DFT results

Calculations on the reaction Ni(CH2CHCH2)2* → Ni(CH2CHCH2)(CH2CHCH)* + H* on Si-terminated NiSi2(111) precovered with 5.2 CH2CHCH2 per nm² (1.15 nm² cell) with harmonic transition-state theory on RPBE//rev-vdW-DF2 (remark: the layer has a lower arrangement that the search missed; the layer rearranges into a higher form than its reference, and a lower one may exist; the search may have missed a lower arrangement of the layer; any barrier to entering the layer is left out; may be too fast, as any rise to the separated fragments isn't counted) yield a log10 of the reactive uptake coefficient at 300 °C, excluding site blocking by the layer of -35.6.